First-principles data

orthorhombic In3Gd3Si in #44 by PET-OMat-S (machine-learned potential) => lowest optical phonon at the zone centre (negative if imaginary) 39.75 cm⁻¹
MgPbSSe in R3m, -2.4% uniaxial strain along [0001] by PBEsol (remark: doubtful) => mean electronic relative permittivity 10.22, long-wavelength refractive index (mean over directions) 3.196
hexagonal GaInAl4N2 in #187 by HSE06 => lowest optical phonon at the zone centre (negative if imaginary) 28.59 cm⁻¹
tetragonal BiNiPd6 in #123, under uniaxial strain of -2% in the [001] direction by r2SCAN (remark: doubtful) => volume 15.6 Å³ per atom